{"compound": "orthorhombic ErMoB4", "space_group": "Pbam, #55", "method": "r2SCAN", "volume [Å³/atom]": 10}